First-principles data

Crystal  System  Functional  Remark  ¹⁷O C_Q [MHz]
amorphous InGaZnO4 (cooled at 3 K/ps)  O atom (bonded to 3 In and 1 Ga; to 2 In and 1 Ga without the defect; 3.62 Å from the defect) at an O vacancy (charge 0; the missing O was bonded to 2 Ga and 1 Zn; nearest metals Zn at 1.4 Å, Ga at 1.6 Å, Ga at 2.6 Å, Ga at 3.2 Å and Zn at 3.5 Å)  LAK on r2SCAN geometries  such values missed their lab check; a learned potential made the glass  3.47